Simulation summary

compound & space group & case & functional & result \\
\hline
Mo$_2$AlN & P6$_3$/mmc, hexagonal & neutral Al$_{Mo}$ defect, 32-atom supercell & r²SCAN & N(E) within ~0.4 eV of E$_F$ 0.544 states/eV per atom \\
Ga$_4$AlN$_2$As$_3$ & Cm, monoclinic & - & PBEsol & N(E) within ~0.4 eV of E$_F$ 0.120 states/eV per atom \\
Pt$_8$Sb & C2/m, monoclinic & - & r²SCAN & N(E) within ~0.4 eV of E$_F$ 0.914 states/eV per atom \\
C15 NbCo$_2$ & - & Bi$_{Co}$ defect, 1 out of 16 & PBEsol & N(E) within ~0.4 eV of E$_F$ 1.435 states/eV per atom \\
SrRh$_6$Ge$_3$Si & P$\bar{6}$m2, hexagonal & - & r²SCAN & N(E) within ~0.4 eV of E$_F$ 0.384 states/eV per atom \\
CrIr3 & Pm-3m & As substituting for Cr, 1 in 8 & PBEsol & N(E) within ~0.4 eV of E$_F$ 0.752 states/eV per atom; spin polarisation of the electronic states near the Fermi level 28.24 %; total spin moment m$_s$ of the cell 7.489 Bohr magnetons; maximum local spin moment 1.666 Bohr magnetons \\
TaW & P$\bar{1}$, triclinic & - & HSEsol & N(E) within ~0.4 eV of E$_F$ 0.604 states/eV per atom \\
Mn$_2$Zn$_5$Ga & Pbam, orthorhombic & neutral V$_{Mn}$ defect, 32-atom supercell & r2SCAN+rVV10 & N(E) within ~0.4 eV of E$_F$ 0.385 states/eV per atom; spin polarisation of the electronic states near the Fermi level -32.85 %; total spin moment m$_s$ of the cell 21.86 Bohr magnetons; maximum local spin moment 3.546 Bohr magnetons \\
delafossite PdCoO2 & R-3m & - & HLE17 & N(E) within ~0.4 eV of E$_F$ 0.273 states/eV per atom \\
YSc$_7$ & Fm$\bar{3}$m, cubic & - & r²SCAN & N(E) within ~0.4 eV of E$_F$ 1.766 states/eV per atom \\
TaMoCo$_5$Al & Amm2, orthorhombic & - & r2SCAN+rVV10 & N(E) within ~0.4 eV of E$_F$ 0.790 states/eV per atom \\
Hf$_5$C$_3$Sn$_2$ & C2/m, monoclinic & neutral V$_{Hf}$ defect (site 3 of 3), 30-atom supercell & r²SCAN & N(E) within ~0.4 eV of E$_F$ 0.288 states/eV per atom \\